Crystal; System; Method; Remark; Result
gaseous Ti(vinyl)Cl3⁺; doublet, rearranged, cation of: trichloro(vinyl)titanium; ωB97X-D3(BJ); -; zero-point vibrational energy 1.293 eV
amorphous InGaZnO4; "In atom (neighbours O at 2.13, 2.16, 2.17, 2.23, 2.26 and 2.36 Å; nearest metal Zn at 3.14 Å; 3.94 Å from the defect) at an O vacancy (charge +1; the missing O was bonded to 2 Ga and 1 Zn; nearest metals Ga at 1.7 Å, Ga at 1.8 Å, Zn at 2.0 Å, In at 3.7 Å and Zn at 3.8 Å)"; HSE06 on r2SCAN geometries; "a learned potential made the glass; this form is never the stable one in HSE06"; "integrated s spin density within the atom's PAW sphere 0.010 electrons; spin-up minus spin-down p occupancy of the atom's PAW sphere 0.007 electrons; local d spin magnetization in the PAW sphere 0.003 electrons"
HfO2/nitrided SiO2 on Si(001); "O atom (bonded to 2 Hf at 1.90 to 1.94 Å with an angle of 159°; 1.0 Å into the amorphous HfO2 from the SiO2/HfO2 interface nearest the channel's lower face) in a stack"; r2SCAN ΔSCF on HSE06 geometries; "atoms' shifts narrowly missed their lab check; one small model of the interface; includes this model's interface dipole"; O 1s core-level shift relative to the mean binding energy inside the amorphous SiO2 on the channel's top face -1.61 eV
dissociation of adsorbed CH3CH2CH3 into CH3CH2CH2* and H* on Si-terminated NbSi2(10-12); -; rev-vdW-DF2; not checked against measurements; reaction energy with each species adsorbed separately -0.40 eV